r2SCAN+rVV10 predicts that Mg7InCu2Ga2 (I222) (short dopant–dopant distance) (remark: doubtful: it includes the strain energy of another functional's geometry) has an interaction energy of the pair (negative for attraction) of 0.185 eV.
PET-OMAD-S (machine-learned potential) predicts that Ta11TiAl3C9 (Cm) (short dopant–dopant distance) has an interaction energy of the pair (negative for attraction) of 0.316 eV.
TM gives Be2Cu4Sn2PS7 (Cm) (dopants on mutually distant sites) (remark: doubtful: it includes the strain energy of another functional's geometry) an interaction energy of the pair (negative for attraction) of -0.007 eV.
rMS-RPBEl predicts that In3Si3PTe8 (C2/m) (dopants on mutually distant sites) (remark: doubtful: it includes the strain energy of another functional's geometry) has an interaction energy of the pair (negative for attraction) of -0.111 eV.
vdW-DF2 predicts that Na2ZrGe2SO6 (P-1) (pair in the middle configuration) (remark: doubtful: it includes the strain energy of another functional's geometry) has an interaction energy of the pair (negative for attraction) of -0.509 eV.
PET-MAD-S 1.6 (machine-learned potential) gives La6Rh10Pt2Ga3As9 (P2) (dopants on mutually distant sites) (remark: doubtful: the cells may differ in a second way, such as a distortion that only some of them made, so their differences needn't come from the stated change) an interaction energy of the pair (negative for attraction) of -0.432 eV.
rVV10 gives Ta4BiS7 (C2/m) (short dopant–dopant distance) (remark: doubtful: the cells may differ in a second way, such as a distortion that only some of them made, so their differences needn't come from the stated change) an interaction energy of the pair (negative for attraction) of -0.142 eV.
DFT-PBEsol predicts that Mg11AuZn2Ga2 (P1) (short dopant–dopant distance) (remark: doubtful: the reference from which the result counts may be unsound) has an interaction energy of the pair (negative for attraction) of -0.220 eV.
r2SCAN-L predicts that ZrIn7S8 (P1) (middle pair) (remark: doubtful: it includes the strain energy of another functional's geometry) has an interaction energy of the pair (negative for attraction) of -0.810 eV.
PET-MAD-S 1.6+D3(BJ) (machine-learned potential) predicts that BiSb11Te12 (Pm) (short dopant–dopant distance) has an interaction energy of the pair (negative for attraction) of 0.010 eV.
hybrid DFT (HSE06) predicts that Ga12Al4AsN13P2 (P3m1) (far pair) (remark: doubtful: it includes the strain energy of another functional's geometry) has an interaction energy of the pair (negative for attraction) of -1.372 eV.
GFN1-xTB (tight binding) gives CaPb7Se8 (P4/mmm) (dopants on mutually distant sites) an interaction energy of the pair (negative for attraction) of -0.010 eV.
TM gives Mg4B15Ge (P1) (far pair) (remark: doubtful: it includes the strain energy of another functional's geometry) an interaction energy of the pair (negative for attraction) of -1.500 eV.
PET-OMAD-S (machine-learned potential) gives BeAl6P2As5 (C2) (pair in the middle configuration) an interaction energy of the pair (negative for attraction) of 0.063 eV.
PET-OMat-S (machine-learned potential) predicts that Zn4NiP7 (P1) (short dopant–dopant distance) has an interaction energy of the pair (negative for attraction) of -1.204 eV.
SevenNet-0+D3(BJ) (machine-learned potential) predicts that In8BiAs9 (P1) (close pair) has an interaction energy of the pair (negative for attraction) of -0.004 eV.